Simulation summary

AlTaTe4 (space group P2/m), sheet, 2 layers by PBE+D3(BJ) -> nearest-neighbor distance averaged over all atoms 2.754 angstrom, thickness excluding van der Waals radii 10.05 angstrom, average spacing between adjacent layers 6.530 angstrom
niccolite (nickel arsenide), (11-20) face, 5.5 Å thick by DFT (PBE) -> nearest-neighbor distance averaged over all atoms 2.351 angstrom, slab thickness between the outermost nuclei 3.670 angstrom, closest atom–atom distance 2.315 angstrom
Zn2SSe (space group R3m), (11-20) surface, 7.9 Å film by DFT (PBE) -> nearest-neighbor distance averaged over all atoms 2.336 angstrom, slab thickness between the outermost nuclei 6.506 angstrom, closest atom–atom distance 2.284 angstrom
ordered In0.5Al0.5N(110) surface (space group I-42d), 9.9 Å thick by DFT-LDA -> nearest-neighbor distance averaged over all atoms 1.906 angstrom, slab thickness between the outermost nuclei 8.553 angstrom, closest atom–atom distance 1.786 angstrom
L12 Zr3Al(111) surface, 7.5 Å thick by DFT (PBEsol) -> nearest-neighbor distance averaged over all atoms 2.976 angstrom, slab thickness between the outermost nuclei 4.989 angstrom, closest atom–atom distance 2.943 angstrom
ordered K0.8Na0.2Cl(001) surface (space group I4/m), 12.3 Å thick by DFT (PBEsol) -> nearest-neighbor distance averaged over all atoms 2.949 angstrom, slab thickness between the outermost nuclei 9.255 angstrom, closest atom–atom distance 2.842 angstrom
KCaCO3F (space group P-6m2), (11-20) surface, 12.9 Å film by DFT (PBE) -> nearest-neighbor distance averaged over all atoms 1.779 angstrom, slab thickness between the outermost nuclei 12.37 angstrom, closest atom–atom distance 1.267 angstrom
PbSnSe2(11-20) surface (space group R-3m), 6.4 Å thick by DFT (PBEsol) -> nearest-neighbor distance averaged over all atoms 2.889 angstrom, slab thickness between the outermost nuclei 4.077 angstrom, closest atom–atom distance 2.834 angstrom
4H-CdI2 (space group P63mc), sheet, 1 layer by PBE+D3(BJ) -> nearest-neighbor distance averaged over all atoms 3.002 angstrom, thickness excluding van der Waals radii 3.475 angstrom, lattice parameter a 4.241 angstrom
aluminum nitride(110) surface (space group F-43m), 18.6 Å thick by DFT (PBEsol) -> nearest-neighbor distance averaged over all atoms 1.871 angstrom, slab thickness between the outermost nuclei 17.00 angstrom, closest atom–atom distance 1.787 angstrom
niggliite (PtSn), (10-10) face, 14.3 Å thick by DFT (PBEsol) -> nearest-neighbor distance averaged over all atoms 2.700 angstrom, slab thickness between the outermost nuclei 12.68 angstrom, closest atom–atom distance 2.688 angstrom
KZnBi(100) surface (space group P4/nmm), 11.8 Å thick by DFT (PBEsol) -> nearest-neighbor distance averaged over all atoms 2.989 angstrom, slab thickness between the outermost nuclei 9.930 angstrom, closest atom–atom distance 2.730 angstrom
δ′-Ti2N (space group I41/amd), (001) surface, 8.9 Å film by DFT (PBE) -> nearest-neighbor distance averaged over all atoms 2.063 angstrom, slab thickness between the outermost nuclei 6.904 angstrom, closest atom–atom distance 2.035 angstrom
ordered IrPdGe0.5Si0.5(11-20) surface (space group P3m1), 8.2 Å thick by DFT (PBE) -> nearest-neighbor distance averaged over all atoms 2.445 angstrom, slab thickness between the outermost nuclei 6.738 angstrom, closest atom–atom distance 2.347 angstrom
CdSiCTe(11-20) surface (space group R3m), 7.8 Å thick by r2SCAN meta-GGA -> nearest-neighbor distance averaged over all atoms 2.067 angstrom, slab thickness between the outermost nuclei 6.216 angstrom, closest atom–atom distance 1.720 angstrom
LiAsSe2(110) surface (space group C2/m), 5.4 Å thick by DFT (PBEsol) -> nearest-neighbor distance averaged over all atoms 2.443 angstrom, slab thickness between the outermost nuclei 3.064 angstrom, closest atom–atom distance 2.350 angstrom
ordered CuAl0.5Ga0.5O2(11-20) surface (space group P-3m1), 4.4 Å thick by DFT (PBE) -> nearest-neighbor distance averaged over all atoms 1.832 angstrom, slab thickness between the outermost nuclei 3.121 angstrom, closest atom–atom distance 1.768 angstrom
AuAl (space group P21/m), (100) surface, 6.4 Å film by DFT (PBE) -> nearest-neighbor distance averaged over all atoms 2.606 angstrom, slab thickness between the outermost nuclei 4.942 angstrom, closest atom–atom distance 2.592 angstrom
zinc monoarsenide(010) surface (space group Pbca), 3.7 Å thick by DFT (PBE) -> nearest-neighbor distance averaged over all atoms 2.434 angstrom, slab thickness between the outermost nuclei 1.912 angstrom, closest atom–atom distance 2.434 angstrom
cubic nickel diphosphide(001) surface, 13.5 Å thick by DFT (PBEsol) -> nearest-neighbor distance averaged over all atoms 2.180 angstrom, slab thickness between the outermost nuclei 11.45 angstrom, closest atom–atom distance 2.127 angstrom
dimolybdenum carbide(010) surface (space group Pbcn), 12.1 Å thick by DFT (PBE) -> nearest-neighbor distance averaged over all atoms 2.083 angstrom, slab thickness between the outermost nuclei 10.70 angstrom, closest atom–atom distance 2.024 angstrom
ordered Cd0.5Hg0.5Se0.5Te0.5(11-20) surface (space group P3m1), 4.6 Å thick by r2SCAN meta-GGA -> nearest-neighbor distance averaged over all atoms 2.623 angstrom, slab thickness between the outermost nuclei 2.987 angstrom, closest atom–atom distance 2.571 angstrom
HfMoP (space group P-62m), (10-10) surface, 12.0 Å film by DFT (PBE) -> nearest-neighbor distance averaged over all atoms 2.559 angstrom, slab thickness between the outermost nuclei 10.46 angstrom, closest atom–atom distance 2.421 angstrom
orthorhombic germanium selenide, freestanding sheet, 1-layer slab by rev-vdW-DF2 -> nearest-neighbor distance averaged over all atoms 2.544 angstrom, thickness excluding van der Waals radii 2.586 angstrom, lattice parameter a 3.954 angstrom, b-axis length 4.253 angstrom
Pt3Pd2(001) surface (space group C2/m), 8.7 Å thick by DFT (PBEsol) -> nearest-neighbor distance averaged over all atoms 2.676 angstrom, slab thickness between the outermost nuclei 7.616 angstrom, closest atom–atom distance 2.656 angstrom
WMoSi4 (space group Cmme), (110) surface, 7.8 Å film by DFT (PBEsol) -> nearest-neighbor distance averaged over all atoms 2.465 angstrom, slab thickness between the outermost nuclei 7.294 angstrom, closest atom–atom distance 2.362 angstrom
Hg3Li(0001) surface (space group P63/mmc), 12.0 Å thick by DFT (PBE) -> nearest-neighbor distance averaged over all atoms 3.049 angstrom, slab thickness between the outermost nuclei 10.11 angstrom, closest atom–atom distance 2.916 angstrom
4H-copper(10-10) surface (space group P63/mmc), 4.5 Å thick by DFT (PBE) -> nearest-neighbor distance averaged over all atoms 2.509 angstrom, slab thickness between the outermost nuclei 3.220 angstrom, closest atom–atom distance 2.502 angstrom
In5N2P3(11-20) surface (space group R3m), 7.8 Å thick by r2SCAN meta-GGA -> nearest-neighbor distance averaged over all atoms 2.278 angstrom, slab thickness between the outermost nuclei 6.942 angstrom, closest atom–atom distance 2.077 angstrom
CaBGeP, (100) film, about 8 Å thick (on the ordered crystal's own axes), with Si for the outermost Ge by DFT (PBEsol) -> nearest-neighbor distance averaged over all atoms 2.176 angstrom, thickness excluding van der Waals radii 6.380 angstrom, substituent–host NN distance in the slab 2.141 angstrom
ordered Sb2Se0.5Te2.5(010) surface (space group C2/m), 6.3 Å thick by DFT (PBEsol) -> nearest-neighbor distance averaged over all atoms 2.877 angstrom, slab thickness between the outermost nuclei 4.314 angstrom, closest atom–atom distance 2.735 angstrom
WTiO4 (space group Cmmm), (100) surface, 13.3 Å film by DFT (PBEsol) -> nearest-neighbor distance averaged over all atoms 1.909 angstrom, slab thickness between the outermost nuclei 12.85 angstrom, closest atom–atom distance 1.794 angstrom